{"formula": "amorphous SiO2 surface with an OH density of 4.1 nm⁻²", "case": "reaction O-H* + O-Cu(acac)* → (O)2Cu* + Hacac (later ligand exchange; following O-H* + Cu(acac)2 → O-Cu(acac)* + Hacac; the grafted Cu is bonded to one O and one OH of the surface), 1.45 nm² surface cell", "xc": "HSE06-D3(BJ)//r²SCAN+rVV10", "remark": "r2SCAN+rVV10 missed its lab check on barriers; may be largely strain; one patch of a glass that a learned potential made", "forward reaction barrier, Ea,fwd [eV]": 0.82, "reverse reaction barrier relative to the adsorbed product state [eV]": 0.04, "overall energy barrier including desorption (largest rise from any state to a later one) [eV]": 1.84}